Simulation summary

Calculations on Eu3Pd4As4 (Pmmm) with PBE+U yield an a-axis length of 4.294 Å, a cell parameter along the b axis of 4.384 Å and a unit cell dimension c of 12.73 Å.
Calculations on HfZrAl6 (I4mm) with GGA-PBEsol yield an a-axis length of 3.977 Å, a unit cell dimension c of 17.12 Å, a ρ of 5.294 g/cm3 and a mean NN distance of 2.813 Å.